First-principles data

Formula & Case & Functional & Remark & Result \\
\hline
gas-phase dissociative ionization e⁻ + Hf(NHMe)(NMe2)3 → Hf(NHMe)(NMe2)2 + NMe2⁺ (rearranged) + 2 e⁻ & - & PBE0-D3(BJ)//ωB97X-D3(BJ) & not checked against measurements & thermochemical threshold at 0 K 9.79 eV \\
reaction SiH$_{3}$Cl* → SiH$_{3}$* + Cl* on Ni-terminated δ-Ni$_{2}$Si(100) (axes b < a < c) precovered with 2.9 PF$_{3}$ per nm² & simulation cell of 1.05 nm² in the surface plane & harmonic transition-state theory on r²SCAN+rVV10//rev-vdW-DF2 & the same calculation in rev-vdW-DF2 missed its lab check on clean surfaces' barriers; the barrier may be too high, as the path starts above the reactants' lowest state; the layer rearranges into a higher form than its reference, and a lower one may exist & log10(reaction probability per collision from the gas) at 300 °C, site blocking by the layer ignored 0.0 \\
(101)-oriented alpha-cristobalite SiO$_{2}$ with a silanol number of 4.9 OH/nm2 (all single silanols) & reaction O-AlH2(NEtMe2)* + H2O → O-AlH(OH)(NEtMe2)* + H2 (co-reactant's ligand exchange; following O-H* + AlH3(NEtMe2) → O-AlH2(NEtMe2)* + H2; the grafted Al is bonded to one O of the surface), periodic cell with a 1.63 nm² cross section & transition-state theory on r²SCAN+rVV10 & this method missed its lab check on barriers & log10(k/s⁻¹) from the adsorbed state at 400 °C 8.9 \\
the gas-phase reaction Ti(OMe)3(OiPr) → Ti(OMe)3 + OiPr & - & a collision-limit estimate on r²SCAN-D4//PBE0-D3(BJ) & not checked against measurements & upper limit of log10 k∞ (k∞ in s⁻¹) at 200 °C -24.6; upper limit of log10 k∞ (k∞ in s⁻¹) at 300 °C -16.8; upper limit of log10 k∞ (k∞ in s⁻¹) at 400 °C -11.3 \\